Computed values

Formula; System; Method; Remark; Interatomic potential at 2 Å [eV]; Interatomic potential at 2.2 Å [eV]; Interatomic potential at 2.4 Å [eV]
single gas-phase pair of neutral Ni and Rb atoms; lowest-lying state found, measured from the free-atom dissociation limit; scalar-relativistic PBE0; not checked against measurements; 0.628; -0.267; -0.876